DFT results

According to r²SCAN with HSE06 band edges, B vacancy in Ca2B6O11 (P21/c) (site 4e at 0.2 0.24 0.31) (remark: further charges may be stable) has a no. of unpaired e⁻ (charge +3) of 0.00, a no. of unpaired e⁻ (charge +2) of 1, a no. of unpaired e⁻ (charge +1) of 0.00, a no. of unpaired e⁻ (charge 0) of 1, a no. of unpaired e⁻ (charge -1) of 0.00 and a no. of unpaired e⁻ (charge -2) of 1.
At the r²SCAN+rVV10 with HSE06 band edges level, Si on As's site in Sr3As4 (Fdd2) (site 16b at 0.09 0.5 0.0) shows a no. of unpaired e⁻ (charge +1) of 0.00, a no. of unpaired e⁻ (charge 0) of 1 and a no. of unpaired e⁻ (charge -1) of 0.00.
At the r²SCAN with HSE06 band edges level, an O self-interstitial in Tm₆UO₁₂ (R3̄, rhombohedral) shows a no. of unpaired e⁻ (charge +1) of 1, a no. of unpaired e⁻ (charge 0) of 0.00 and a no. of unpaired e⁻ (charge -2) of 0.00.
According to r²SCAN with HSE06 band edges, F on O's site in CaSeO4 (I41/a) has a no. of unpaired e⁻ (charge +1) of 0.00, a no. of unpaired e⁻ (charge 0) of 1 and a no. of unpaired e⁻ (charge -1) of 0.00.